LDA gives the Ni-Al compound NiAl5 (P-3m1, trigonal) a density of states within about 0.2 eV of the Fermi energy of 0.385 states/eV per atom. TASK predicts that PbSiGe6 (I-4) (+3% biaxial strain in the (001) plane) has a density of states within about 0.2 eV of the Fermi energy of 0.005 states/eV per atom. PBEsol+SOC gives Nb2MoZn (P4/mmm) (-2.25% uniaxial strain along [110], other dimensions held) a density of states within about 0.2 eV of the Fermi energy of 0.492 states/eV per atom. LDA predicts that the Ni-Zn compound Ni3Zn (Pm-3m, cubic) has a density of states within about 0.2 eV of the Fermi energy of 1.176 states/eV per atom, a Fermi-surface average of v_F of 2.252 10⁵ m/s, a degree of spin polarisation around E_F of -32.40 % and a largest atomic spin magnetic moment of 0.404 μB. r2SCAN gives BaNi3 (R-3m) (-2% uniaxial strain along [0001]) a density of states within about 0.2 eV of the Fermi energy of 0.794 states/eV per atom, a Fermi-surface average of v_F of 3.192 10⁵ m/s, a total energy per atom referenced to zero strain of 3.077 meV/atom and a tension-positive uniaxial stress of -2.599 GPa. HSE06 predicts that HfTaN (Cmmm) (on the lattice of HfZrN) has a density of states within about 0.2 eV of the Fermi energy of 0.412 states/eV per atom. r2SCAN gives ZrNbSiC (P6_3mc, hexagonal) a density of states within about 0.2 eV of the Fermi energy of 0.513 states/eV per atom. r2SCAN+SOC gives yttrium oxide (Y3O) (R-3c, rhombohedral) a density of states within about 0.2 eV of the Fermi energy of 0.971 states/eV per atom. PBEsol predicts that the Mo-Ir-Ni compound Mo2IrNi (Pmm2, orthorhombic) has a density of states within about 0.2 eV of the Fermi energy of 0.746 states/eV per atom, a Fermi-surface average of v_F of 3.968 10⁵ m/s, a G_Hill of 143.8 GPa, a polycrystalline Young's modulus (Hill) of 372.2 GPa, an unscreened plasma energy averaged over polarisation directions of 5.427 eV and a direction-averaged ρλ of 8.261 10⁻¹⁶ Ω m². WC predicts that the Ti-Zn-Pd compound Ti4ZnPd (Cmmm, orthorhombic) (remark: doubtful: the average over energy may be far from the value at the Fermi level itself, and can even change the other way) has a density of states within about 0.2 eV of the Fermi energy of 0.659 states/eV per atom. WC predicts that the La-Cu-Al compound La2CuAl (Pmm2, orthorhombic) has a density of states within about 0.2 eV of the Fermi energy of 0.715 states/eV per atom and a Fermi-surface average of v_F of 3.060 10⁵ m/s. LDA (VWN) predicts that the Hf-Nb compound HfNb2 (Cmmm, orthorhombic) has a density of states within about 0.2 eV of the Fermi energy of 1.390 states/eV per atom. revTPSS predicts that lanthanum scandium zirconium phosphide (La2ScZrP4) (P2/m, monoclinic) (lattice fixed to that of Y2ScZrP4) has a density of states within about 0.2 eV of the Fermi energy of 0.231 states/eV per atom. r2SCAN+SOC predicts that the Mo-Al compound Mo4Al3 (P6/mmm, hexagonal) has a density of states within about 0.2 eV of the Fermi energy of 0.548 states/eV per atom. LAK predicts that lutetium indium sulfide (Lu3InS) (Pm-3m, cubic) (lattice fixed to that of Sc3InS) has a density of states within about 0.2 eV of the Fermi energy of 0.385 states/eV per atom. AM05 gives vanadium gallium germanide (V4GaGe) (P4/mmm, tetragonal) (under biaxial strain of +2% in the (001) plane) a density of states within about 0.2 eV of the Fermi energy of 0.834 states/eV per atom, a total energy per atom referenced to zero strain of 10.92 meV/atom and a direction-averaged in-plane stress σ_ip (positive for tension) of 6.420 GPa.